Simulation summary

Formula; System; Theory; Remark; Fermi level position above the Al0.25Ga0.75N VBM where the stable charge state changes between +2 and +1 [eV]
Se-substituted N dangling bond with two Si back-bonds near the Si3N4/polar Al0.25Ga0.75N interfaces; 1.8 Å into amorphous Si3N4 from interface 2 (N face, (000-1), of Al0.25Ga0.75N); HISS; "one site in one model; the glass itself may hold the carrier; the same calculation in HSE06 missed its lab check"; 0.83